r2SCAN+rVV10 predicts that Nb-doped HfO2 glass (11 cation % Nb) (remark: a learned potential made the glass) has a density of 9.042 g/cm³, a Young's modulus of 142 GPa, a mean coordination of the cations of 6.51, a mean bond length of 2.100 Å and a formation energy of -3.62 eV/atom.
r2SCAN with HSE06's shift gives melt-quenched amorphous As46Ge23Se31 (remark: a learned potential made the glass; this method failed a lab check: Tauc gap, between like materials) a calculated Tauc gap of 0.886 eV.